Calculated properties

Crystal  Space group  Theory  Remark  Result
LiFe4CrO8  C2/m  r2SCAN+U  -  shortest Fe–O bond length 1.86 Å; shortest Cr–O bond length 1.98 Å; shortest Li–O bond length 2.06 Å
Ba2Sn2Sb2P  C2/m  r2SCAN+rVV10  -  average QTAIM charge of Ba 1.32 e; average QTAIM charge of Sn 0.31 e; average QTAIM charge of Sb -0.95 e; average QTAIM charge of P -1.36 e
InN  -  r2SCAN  -  average QTAIM atomic volume of In 15.6 Å³; average QTAIM atomic volume of N 15.6 Å³
Hf4V2Ga3C3  C2/c  r2SCAN  -  partial DOS of Hf 5d states at E_F per eV and Hf atom 0.43; partial DOS of V 3d states at E_F per eV and V atom 1.02; partial DOS of Ga 4s states at E_F per eV and Ga atom 0.014; partial DOS of Ga 4p states at E_F per eV and Ga atom 0.13; partial DOS of C 2p states at E_F per eV and C atom 0.041
AuSn2As  R-3m  r2SCAN  metallic, and in good metals electrons carry most of the heat  Pugh's ratio B/G 2.24; longitudinal acoustic velocity 3.59 km/s; transverse elastic wave velocity v_t 1.90 km/s; mean acoustic wave velocity 2.12 km/s; Debye characteristic temperature 221 K; glass limit of κ_lat 0.50 W m⁻¹ K⁻¹
Sr6MgZn5  Cmmm  r2SCAN  -  absorptive part of the interband relative permittivity at 0.5 eV 73; absorptive part of the interband relative permittivity at 0.75 eV 44; absorptive part of the interband relative permittivity at 1 eV 17; absorptive part of the interband relative permittivity at 1.25 eV 9.4; absorptive part of the interband relative permittivity at 1.5 eV 9.4; absorptive part of the interband relative permittivity at 2 eV 11
Sc2ZnP  Amm2  r2SCAN  -  reflectance at a wavelength of 450 nm 35 %; reflectance at a wavelength of 550 nm 36 %; reflectance at a wavelength of 633 nm 35 %; reflectance at a wavelength of 650 nm 36 %
Ca2FeCrO5  Pnma  r2SCAN+U  -  atomic volume 12.2 Å³ per atom
Ba2Gd(CO3)2F3  Pbcn  r2SCAN  -  magnetization 0.41 T
KYSnBr6  P-31c  r2SCAN+rVV10  -  potassium electric field gradient (V_zz) 0.163 ×10²¹ V/m²; asymmetry parameter of the electric field gradient at K 0.00; absolute value of the nuclear quadrupole coupling constant of potassium 0.238 MHz; highest nuclear quadrupole resonance frequency of potassium 0.119 MHz; yttrium electric field gradient (V_zz) 0.076 ×10²¹ V/m²; asymmetry parameter of the electric field gradient at Y 0.00
Ca2GdOsO6  C2/m  r2SCAN  -  energy above hull (E_hull) 47 meV atom⁻¹; cohesive energy 6.00 eV per atom; mass density 6.55 g/cm³; ΔE_f with SOC -2.670 eV per atom
Pb3EuI8  R-3m  r2SCAN+rVV10  -  average QTAIM charge of Pb 1.00 e; average QTAIM charge of Eu 1.46 e; average QTAIM charge of I -0.56 e
SrCuPuS4  P21/m  r2SCAN  -  magnetization 0.33 T; degree of spin polarisation at the Fermi energy 77 %
TlSr2ScBr8  P2/m  r2SCAN+rVV10  -  shortest Sc–Br bond length 2.63 Å; shortest Sr–Br bond length 2.97 Å; shortest Tl–Br bond length 3.12 Å
UFe2B6  Immm  r2SCAN  -  heat of formation -0.45 eV per atom
NH4Mg(HSO4)(SO4)·2H2O  P-1  r2SCAN+rVV10  -  electron effective mass at 12° from [101] 0.51 m0; conduction-band effective mass at 20° to the b direction 0.54 m0; effective electron mass at 22° to the a* axis 0.55 m0